Simulation summary

Q: What does SCAN give for TlPd5As (P4/mmm)?
A: The theoretical E_gap is 0.00 eV.

Q: What does DFT-HSE06 give for SrLaZr2O6 (I-42m, no. 121) (with the lattice vectors of SrLaTi2O6)?
A: The theoretical E_gap is 0.00 eV.